Simulation summary

DFT (r2SCAN) predicts that the (001) surface of GaAlCl4 [P21/c] (14.1 Å film) has a surface energy σ of 0.1 J m-2.

hybrid DFT (HSE06) predicts that the (110) facet of Ir2 Ta1 Ti1 [P4/mmm, no. 123] (10.2 Å thick) (remark: doubtful: it includes the strain energy of another functional's geometry) has a surface energy σ of 2.9 J m-2.

DFT (LDA) predicts that the (100) surface of AgCuAl [I4mm] (7.8 Å film) (remark: doubtful: it includes the strain energy of another functional's geometry) has a surface energy σ of 1.6 J m-2.

DFT (r2SCAN) gives the (100) facet of Co2 La2 Mg3 [C2/m, no. 12] (9.9 Å thick) a surface energy σ of 0.7 J m-2.

DFT (PBEsol) gives the (110) facet of Au4 Mg1 Ti1 [P4/mmm, no. 123] (4.8 Å thick) a surface energy σ of 1.1 J m-2.

PET-OMAD-S (machine-learned potential) predicts that the (100) facet of molybdenum diphosphide [Cmc21, no. 36] (4.7 Å thick) has a surface energy σ of 2.4 J m-2.

DFT (r2SCAN) predicts that the (11-20) facet of Ba1 Mg1 Pd1 Sr1 [R3m, no. 160] (4.6 Å thick) has a surface energy σ of 0.4 J m-2.

SevenNet-l3i5 (machine-learned potential) predicts that the (110) facet of In1 Pt1 Zn1 Zr1 [F-43m, no. 216] (4.6 Å thick) has a surface energy σ of 0.7 J m-2.

PET-OMat-S (machine-learned potential) predicts that the (010) facet of Al2 In1 N3 [Cc, no. 9] (4.9 Å thick) has a surface energy σ of 1.8 J m-2.

HISS+SOC gives the (100) facet of Ba1 Ge1 Li2 O4 [I-42m, no. 121] (10.8 Å thick) (remark: doubtful: it includes the strain energy of another functional's geometry) a surface energy σ of 0.8 J m-2.

hybrid DFT (HSE06) predicts that the (10-10) surface of HfRh3Ge2 [P63/mmc] (3.7 Å film) (remark: doubtful: it includes the strain energy of another functional's geometry) has a surface energy σ of 2.0 J m-2.

DFT (r2SCAN) gives the (110) facet of Au1 Cu1 Ni2 [P4mm, no. 99] (5.7 Å thick) (remark: doubtful: it includes the strain energy of another functional's geometry) a surface energy σ of 1.6 J m-2.